DFT results

formula & system & theory & bond order (Wiberg) of the In–As linkage to the departing fragment & IAO charge on the central In atom [e] & q_IAO(leaving As) [e] \\
\hline
TS2 (In–As hydrolysis by H2O, InAs model cluster In(OH)2(H2O)-AsH2, aqueous phase) & 1 further explicit water, in pure water, hydrolysis; at this point: In-As breaks & ωB97M-V/SMD//B3LYP-D4 & 0.19 & 1.52 & 0.18 \\